When a surface Hf atom (bonded to 6 O and H; 1.6 Å below the adsorbate-free surface's top heavy atom) beside the adsorbed product of the step O-Hf(NMe2)3* → O-HfH(NMe2)2* + MeN=CH2 (earlier: Hf(NMe2)4 binds at O-H and loses NMe2 as HNMe2) on hydroxylated m-HfO2(-111) with terminal and bridging OH coverages of 2.3 and 2.3 nm⁻² (adsorbed at an areal density of 0.76/nm²) is calculated with HSE06 ΔSCF on r2SCAN+rVV10 geometries (remark: its lab check passed, but had no case like this; its calibration, in a metal, may not carry over; the product may have lower forms; less sure for a transition metal in a compound), the Hf 4f7/2 core-electron binding energy (CEBE) from the adsorbate-free substrate's vacuum level on a scale anchored to one measured line is 21.33 eV.